According to DFT-HSE06, the Si_Zr-O_i complex in monoclinic zirconium oxide [P2_1/c] (charge -1, spin 1/2, about C1 symmetry, nucleus: Si with 4 O at 1.63 to 1.65 Å, part of the defect, 1.63 Å from the atom with the most spin) (remark: this charge is never the stable one; the isotropic part lacks core polarization) has an isotropic hyperfine constant a(²⁹Si) of 8.53 MHz and an axial spin-dipolar term b of the ²⁹Si A-tensor (A∥ = a_iso + 2b) of -2.24 MHz. According to DFT-r2SCAN, the P_Si-O_i complex in alpha-quartz silicon dioxide [P3_221] (spin-polarized, total moment 1 μB at charge state 0 and 0 μB at charge state -1, not the lowest-energy structure but a metastable one at charge state 0) (remark: one vibration describes it poorly; such barriers missed their lab check, and real ones can be far lower) has a classical electron capture barrier at charge 0 from the configuration coordinate diagram of 1.38 eV. According to DFT-r2SCAN, a Zn atom (bonded to 4 O; to 5 O without the defect; 2.68 Å from the defect) at an O vacancy with one H 2.7 Å away (charge -1; as H on metal; the missing O was bonded to 2 In and 2 Zn; the metals nearest to the vacant site are In at 1.7 Å, Zn at 1.9 Å, In at 2.0 Å, Zn at 2.7 Å and Ga at 3.6 Å) in amorphous In-Ga-Zn oxide (In:Ga:Zn = 5:1:6) (remark: not checked against measurements; a learned potential made the glass; it may ionize in a larger cell; metals trap two of the electrons, and in HSE06 such forms are almost never as stable as charge +1; without the cell's charged background, about 0.2 eV higher per unit of positive charge; with the core hole its sign may differ) has a Zn 1s XPS binding energy shift (initial-state approximation) referenced to the mean of all Zn sites in the defect-free film of 0.15 eV and a change in the atom's initial-state Zn 1s binding energy on introducing the defect of 0.12 eV. According to HSE06 on r2SCAN geometries, Ia-3 In2O3 with 9.5×10²⁰ S atoms/cm³ occupying 2.08% of the O positions (neutral dopants on a regular lattice, r2SCAN cell of the dopant-free crystal, SOC off) (remark: not checked against measurements) has a calculated VBM-referenced mean energy of the in-gap impurity band (IB) of 0.33 eV, a calculated E_bottom(in-gap impurity band) − EV of 0.11 eV, a calculated upper limit of the impurity-induced band of gap states above the valence band maximum (VBM) of 0.54 eV, an occupancy of the in-gap impurity band of 100 %, a weight of the in-gap impurity states on the S site of 25 % and a total projected weight of the in-gap impurity states on S's neighbors of 8 %. According to DFT-PBEsol, the band of the symmetric C-H stretch of CH3 bonded to C (6 modes per cell) at the reacting site after the step N-H* + Mo(NtBu)2(NMe2)2 → N-Mo(NtBu)2(NMe2)* + HNMe2 on β-Si3N4(0001) with NH2 and NH coverages of 6.0 and 6.0 nm⁻² (in-plane cell area of 1.5 nm²) (remark: not checked against measurements; the product may have lower forms; rough, from few k-points) has an IIR per cell (in-plane, x + y) of 150 km/mol. At the harmonic transition-state theory on optB88-vdW//rev-vdW-DF2 level, the reaction CH3I* → CH3* + I* on Al/Cu-terminated η2-CuAl(001) (axes b < c < a) (remark: the same calculation in rev-vdW-DF2 missed its lab check on barriers) shows a log10 of the forward rate constant in s⁻¹ at 200 °C of 8.0, a log10 of the forward rate constant in s⁻¹ at 300 °C of 8.7, a log10 of the forward rate constant in s⁻¹ at 400 °C of 9.2, a base-10 logarithm of the per-site reverse rate constant in s⁻¹ at 300 °C and unit coverages of -9.3 and a log10 of the reactive uptake coefficient per gas-surface collision at T = 300 °C of -0.8. According to PBEsol on r2SCAN+rVV10 geometries, the short-circuited Au(111)/Pca2_1-Hf0.5Zr0.5O2(001)/Au(111) heterostructure (8 cation planes in the ordered alloy film, lattice mismatch taken up by straining the fcc gold, sharp-interface monodomain model, polarization relative to the cubic fluorite parent) (remark: the same calculation in r2SCAN+rVV10 missed its lab check; an electrode reconstructed; includes any change in the interface's bonding) has a ΔΦB for electrons (P away from electrode − P toward electrode) of -0.10 eV. According to rev-vdW-DF2, an ordered monolayer of the carboxylic acid C12H22O2 (R-COOH → RCOO* + H*, R = undec-10-enyl, H* on a surface anion) on pristine m-WO3(001) (grafting density 3.69 molecules/nm², 2 per simulation cell) (remark: this kind of calculation missed its lab check; such changes were mostly too negative; protons moved, so the layer isn't quite the equation's product) has a vacuum level shift ΔE_vac on coating, excluding band bending of -1.53 eV. According to CCSD(T)//ωB97X-D3(BJ), the gas-phase ion-pair formation e⁻ + Ti(OEt)2 → Ti(OEt)⁺ + OEt⁻ + e⁻ (remark: not checked against measurements) has a thermochemical reaction threshold ΔE(0 K) of 9.54 eV. According to RPBE, sulfur diffusion along the Σ5 (310)[001] symmetric tilt grain boundary in fcc gold (remark: the same calculation in r2SCAN missed its lab check) has a diffusion barrier of the S_AuV_Au pair along [001] of 0.39 eV, a migration activation energy Em of interstitial(cy) S parallel to [001] of 0.24 eV and a migration activation energy Em of interstitial(cy) S parallel to [1-30] of 0.54 eV. According to LC-ωPBE-D3(BJ)/SMD//B3LYP-D4, Si-C bond cleavage in aqueous solution at the corner SiH-CH2 site of the otherwise H-capped Si4(CH2)6 cage (model cluster for SiC) by OH⁻ (adduct-free direct pathway, 1 M etchant, 3 added explicit waters) (remark: this method missed its lab check; the change with temperature is unreliable) has a decadic logarithm of the Eyring–Polanyi rate per bond in s⁻¹ at 80 °C with etchant at 1 mol dm⁻³ of -10.3. According to HSE06-D3//r2SCAN+rVV10, O3 on the clean C(100) (2×1) surface, dimers symmetric (undissociated, 0.99 molecules/nm²) (remark: the same calculation in r2SCAN+rVV10 missed its lab check) has an adsorption energy E_ads (negative = exothermic) of -5.18 eV.